First-principles data

Task: estimate the r²SCAN result for a Ga atom (bonded to 4 O; 3.77 Å from the defect) at an O vacancy holding one H (charge -1; as H on metal; the missing O was bonded to 1 In, 1 Ga and 2 Zn; nearest metals Zn at 1.9 Å, Zn at 2.1 Å, In at 2.7 Å, Ga at 2.7 Å and Zn at 3.1 Å) in amorphous InGaZnO4 (remark: such values missed their lab check; a learned potential made the glass; metals trap two of the electrons, and in HSE06 such forms are almost never as stable as charge +1).
Answer: ⁷¹Ga NMR quadrupolar coupling parameter C_Q 27.4 MHz and quadrupolar asymmetry 0.21